DFT results

formula & system & functional & remark & result \\
\hline
4H-SiC & nearest-neighbor B_{C}–O_{i} pair, 4H polytype, charge -1, Cs symmetry, local vibrational mode: the highest of 2, shared by the defect's O and B & PBEsol at r2SCAN's lattice & - & harmonic vibrational wavenumber 1248 cm⁻¹ \\
diffusion of the O vacancy along the (-101) twin boundary in monoclinic HfO2 & q = +2 & DD-PBE0 & not checked against measurements; no finite-size charge correction & migration barrier along [010] 1.66 eV; migration barrier along [-10-1] 1.27 eV; lowest-direction migration energy relative to bulk 0.44 eV \\
Sm-doped antipolar orthorhombic Pbca HfO2 with 12.5% Sm on the cation sites and 3.12% charge-compensating O vacancies on the O sites & fully relaxed, single Hf28Sm4O62 SQS & HSE06 on r2SCAN+rVV10 geometries & not checked against measurements; 4f levels left out & calculated energy band gap (counting any defect levels) 5.7 eV \\
dehydrated a-SiO2 (1.4 free OH nm⁻², strained and exposed Si) & reaction aniline → NHPh* + H* (by N-H scission, opening one of the surface's Si-O bonds), surface cell area 1.45 nm², p = 10 Pa & transition-state theory on rev-vdW-DF2//r2SCAN+rVV10 & this method missed its lab check on sticking probabilities; one patch of a glass that a learned potential made; the slab has a lower form & Arrhenius activation energy for reaction from the adsorbed state (250 °C) 0.53 eV; decadic logarithm of the rate coefficient in s⁻¹ for reaction out of the adsorbed state at 250 °C 8.0; log10 of the back-reaction rate constant in s⁻¹ at 250 °C 5.3; log10 of the one-way (forward) rate per site in s⁻¹ at 250 °C, with no reverse reaction 4.4 \\